Calculated properties

Formula  Case  Theory  Remark  Isotropic ⁹¹Zr hyperfine coupling a [MHz]
m-ZrO₂  germanium substitutional on zirconium (Ge_{Zr}), charge -1, spin 1/2, about C1 symmetry, nucleus: Zr with 7 O at 2.04 to 2.28 Å, 3.65 Å from the atom with the most spin  r2SCAN on HSE06 geometries  this charge is never the stable one; the isotropic part is numerically unsure by about 3 MHz; the isotropic part lacks core polarization; in a test radical the isotropic part was over 25% off the all-electron value  -6.30